DFT results

When Be$_{7}$Mg$_{5}$La$_{6}$P$_{6}$N$_{24}$ (space group No. 1) is calculated with DFT-HSE06, the E$_{f}$ is -1.13 eV per atom. We ran DFT-r2SCAN on the HfCe$_{2}$N$_{3}$ (10-12) surface (space group No. 164) (remark: on (10−12), N next to Ce and Hf, H to N) and found that its E$_{FS}$(NH$_{3}$ dissociation, adjacent fragments, r²SCAN) is -0.95 eV.